First-principles data

SrBa3O4 in Cmmm by DFT (PBEsol) -> volume per atom 19.7 Å3/atom
Ti2Cu in P21/m by PET-MAD-S 1.6 (machine-learned potential) (remark: doubtful) -> bulk modulus K 111 GPa